| Crystal | Case | Method | Computed energy gap [eV] |
|---|---|---|---|
| ordered Mg0.75Zn0.25O | slab model of the (100) surface, thickness ≈ 8 Å, Sn substituted for the outermost Mg | HSE06@PBE | 2.08 |